Calculated properties

PBEsol gives PtPdSi2 (space group Pmn21) (+2.4% biaxial strain in the (100) plane) a distance from silicon to the furthest atom in its first coordination sphere of 2.828 Å and a strain perpendicular to the (100) plane of -3.121 %.
r²SCAN predicts that ordered Sn₀.₁Si₀.₄Ge₀.₅ (space group Imm2, No. 44) (biaxially strained by -2% in the (001) plane) has a distance from silicon to the furthest atom in its first coordination sphere of 2.406 Å and a strain perpendicular to the (001) plane of 1.440 %.
PBEsol predicts that Ge7 Si5 (space group Cm, No. 8) (at 2 gigapascals) has a distance from silicon to the furthest atom in its first coordination sphere of 2.398 Å and a ΔV/V0 of -2.338 %.
r²SCAN gives ordered Ge₁.₅Si₁.₅N₄ (space group Pm, No. 6) (biaxially strained by -0.75% in the (001) plane) a distance from silicon to the furthest atom in its first coordination sphere of 1.770 Å and a strain perpendicular to the (001) plane of 0.567 %.
PBE predicts that ordered Sn₀.₅Si₀.₅O₂ (space group P2, No. 3) (biaxially strained by -1% in the (001) plane) has a distance from silicon to the furthest atom in its first coordination sphere of 1.653 Å and a strain perpendicular to the (001) plane of 0.552 %.
PBEsol predicts that ordered NiSi₀.₂₅Ge₀.₇₅ (space group Pm, No. 6) (+2% uniaxial strain parallel to [001]) has a distance from silicon to the furthest atom in its first coordination sphere of 2.446 Å and a mean lateral strain ε_lat of -0.627 %.
r²SCAN gives Ge5 Si1 (space group Imm2, No. 44) (biaxially strained by +0.75% in the (001) plane) a distance from silicon to the furthest atom in its first coordination sphere of 2.422 Å and a strain perpendicular to the (001) plane of -0.523 %.
PBE predicts that SiSn (space group Imm2) (+1.2% biaxial strain in the (001) plane) has a distance from silicon to the furthest atom in its first coordination sphere of 2.644 Å and a strain perpendicular to the (001) plane of -0.976 %.
PBEsol gives C1 Ge3 Si2 (space group Imm2, No. 44) (at 15 gigapascals) a distance from silicon to the furthest atom in its first coordination sphere of 2.248 Å and a ΔV/V0 of -11.08 %.
r²SCAN predicts that Ge1 Si11 (space group Cm, No. 8) (biaxially strained by -2.4% in the (001) plane) has a distance from silicon to the furthest atom in its first coordination sphere of 2.375 Å and a strain perpendicular to the (001) plane of 1.495 %.
PBEsol predicts that Ti3ZrSi4 (space group Pmmm) has a distance from silicon to the furthest atom in its first coordination sphere of 2.912 Å.
r²SCAN gives Si4 Ta5 Ti1 Zr2 (space group Cmm2, No. 35) (-2% uniaxial strain parallel to [010]) a distance from silicon to the furthest atom in its first coordination sphere of 2.685 Å and a mean lateral strain ε_lat of 0.501 %.
PBE gives orthorhombic tridymite (silica) (space group C222₁, No. 20) (biaxially strained by -1.2% in the (001) plane) a distance from silicon to the furthest atom in its first coordination sphere of 1.626 Å and a strain perpendicular to the (001) plane of 0.084 %.
LDA gives O6 Si2 Sn1 (space group C2, No. 5) (-2% uniaxial strain parallel to [100]) a distance from silicon to the furthest atom in its first coordination sphere of 1.632 Å and a mean lateral strain ε_lat of 0.580 %.
PBEsol gives titanium monosilicide (TiSi) (space group Cmmm, No. 65) (biaxially strained by -0.5% in the (010) plane) a distance from silicon to the furthest atom in its first coordination sphere of 2.802 Å and a strain perpendicular to the (010) plane of 0.640 %.
PBE gives Ni1 Pd4 Si8 Ti3 (space group Pm, No. 6) (-1.5% uniaxial strain parallel to [100]) a distance from silicon to the furthest atom in its first coordination sphere of 3.032 Å and a mean lateral strain ε_lat of 0.607 %.
PBEsol predicts that Ge1 O6 Si2 (space group C222, No. 21) (+1.6% uniaxial strain parallel to [100]) has a distance from silicon to the furthest atom in its first coordination sphere of 1.621 Å and a mean lateral strain ε_lat of -0.566 %.
PBEsol predicts that ordered Si₀.₅Ge₀.₅ (space group Pm, No. 6) (-2% uniaxial strain parallel to [001]) has a distance from silicon to the furthest atom in its first coordination sphere of 2.414 Å and a mean lateral strain ε_lat of 0.440 %.
PBEsol predicts that ordered Zr₀.₅Ti₀.₅Si (space group Pmc2₁, No. 26) (biaxially strained by +2.4% in the (001) plane) has a distance from silicon to the furthest atom in its first coordination sphere of 2.855 Å and a strain perpendicular to the (001) plane of -1.946 %.
PBE predicts that Ge1 N4 Si2 (space group Pm, No. 6) (biaxially strained by +2% in the (001) plane) has a distance from silicon to the furthest atom in its first coordination sphere of 1.800 Å and a strain perpendicular to the (001) plane of -1.428 %.
PBE gives ordered Ge₀.₅Si₀.₅O₂ (space group C222₁, No. 20) (+1% uniaxial strain parallel to [001]) (remark: doubtful) a distance from silicon to the furthest atom in its first coordination sphere of 1.637 Å.
PBE predicts that Ge2 Si1 (space group C2/m, No. 12) (at 2 gigapascals) has a distance from silicon to the furthest atom in its first coordination sphere of 2.417 Å and a ΔV/V0 of -2.649 %.
PBEsol gives TiNbGeSi3 (space group C2) (-0.5% uniaxial strain along [100]) a distance from silicon to the furthest atom in its first coordination sphere of 3.279 Å and a mean lateral strain ε_lat of 0.080 %.
PBE predicts that TiSiO4 (space group Cmmm) (+0.8% uniaxial strain along [100]) has a distance from silicon to the furthest atom in its first coordination sphere of 1.844 Å and a mean lateral strain ε_lat of -0.126 %.
PBEsol predicts that ZrSi2O6 (space group C222) (-1.5% biaxial strain in the (100) plane) has a distance from silicon to the furthest atom in its first coordination sphere of 1.621 Å and a strain perpendicular to the (100) plane of 1.494 %.
PBE gives Co4 Si4 Ti1 V2 Zr1 (space group Pm, No. 6) (biaxially strained by -2% in the (001) plane) a distance from silicon to the furthest atom in its first coordination sphere of 2.670 Å and a strain perpendicular to the (001) plane of 1.674 %.
r²SCAN gives Ge2 Si4 W3 (space group Fmm2, No. 42) (biaxially strained by +0.8% in the (010) plane) a distance from silicon to the furthest atom in its first coordination sphere of 2.731 Å and a strain perpendicular to the (010) plane of -0.267 %.
PBE gives ordered Sn₀.₇₅Si₀.₂₅O₂ (space group Pmmm, No. 47) a distance from silicon to the furthest atom in its first coordination sphere of 1.948 Å.
PBE predicts that rhodium silicide (RhSi) (space group P2₁/c, No. 14) (biaxially strained by -1.5% in the (100) plane) has a distance from silicon to the furthest atom in its first coordination sphere of 2.838 Å and a strain perpendicular to the (100) plane of 1.239 %.
PBEsol predicts that C49 zirconium disilicide has a distance from silicon to the furthest atom in its first coordination sphere of 2.952 Å.
PBE gives Ge1 N2 O1 Si1 (space group Cm, No. 8) (-1.5% uniaxial strain parallel to [010]) a distance from silicon to the furthest atom in its first coordination sphere of 1.750 Å and a mean lateral strain ε_lat of 0.343 %.
r²SCAN gives Ge2 Si2 Ta1 Ti1 (space group F222, No. 22) (-1.5% uniaxial strain parallel to [100]) a distance from silicon to the furthest atom in its first coordination sphere of 3.323 Å and a mean lateral strain ε_lat of 0.242 %.